Calculated properties

At the r2SCAN meta-GGA level, Ag substituting for Ni at the (110) twin boundary in MnP-type NiSi (2.94 solute atoms per nm²) shows a shortest Ag–Si interatomic distance of 2.45 Å, a shortest Ag–Ni interatomic distance of 2.66 Å, a Bader charge of the Ag solute of -0.32 e and an expansion normal to the boundary relative to the clean boundary of 0.21 Å.
According to r2SCAN meta-GGA, Ag_Mo at the (112)[1-10] STGB in C11b MoSi2 (2.44 solute atoms per nm²) has a shortest Ag–Si interatomic distance of 2.61 Å, a Bader charge of the Ag solute of -0.07 e and an expansion normal to the boundary relative to the clean boundary of 0.16 Å.
According to r2SCAN meta-GGA, Ag substitutionals on Si sites at the (011) TB in C54 TiSi2 (3.53 solute atoms per nm², with a the shortest axis and c the longest) has a shortest Ag–Si interatomic distance of 2.40 Å, a shortest Ag–Ti interatomic distance of 2.66 Å, a Bader charge of the Ag solute of -0.63 e and an expansion normal to the boundary relative to the clean boundary of 0.17 Å.
According to r2SCAN meta-GGA, Ag substituting for Si at the Σ11 (113)[1-10] symmetric tilt grain boundary in fluorite CoSi2 (1.07 solute atoms per nm²) has a shortest Ag–Si interatomic distance of 2.47 Å, a shortest Ag–Co interatomic distance of 2.58 Å and an expansion normal to the boundary relative to the clean boundary of 0.06 Å.